Computed values

With PBEsol, we obtain for a Be$_{4}$ZrHf(10$\bar{1}$3) slab (P6/mmm) a γ$_{surf}$ of 2.36 J m⁻².

With r2SCAN+rVV10, we obtain for NH$_{4}$K$_{6}$Na$_{4}$Be$_{6}$In$_{4}$AlF$_{30}$ (R3m) an E$_{f}$ of -2.90 eV per atom.